Computed values

compound; symmetry; system; functional; remark; magnetic moment per atom [μB per atom]
PuTa2Rh9; P-3m1; -; r²SCAN; -; 0.3
CuAsF5; C2/c; -; r2SCAN+D4; not the ground state; 0.1
BaTaRhO6; P312; -; HISS; -; 0.2
eta-Mn3N2(101) surface; I4/mmm; 5.4 Å slab; r²SCAN; "not the ground state; doubtful: the run may have ended in a false, metastable or unconverged electronic or spin state"; 1.6
MgMnSi(100) surface; P4/nmm; 7.6 Å slab; r²SCAN; -; 1.2
SrFeO6I(11-20) surface; P312; 10.4 Å slab; HISS; not the ground state; 0.4
Rb2MnHgCl6; Fm-3m; -; r²SCAN; not the ground state; 0.5
Cu2Ru3O8; C2/m; -; PBEsol+SOC; -; 0.1
RuIr2Co; P4/mmm; (110) surface, 7.5 Å film; r²SCAN; doubtful; 0.5
CeAgGe; P63mc; -; r2SCAN-L; -; 0.3
V3Ru2Fe2; R-3m; (0001) surface, 11.8 Å film; r²SCAN; doubtful; 0.4
CrFe3Co4; Fmm2; -; GGA-PBEsol; -; 0.3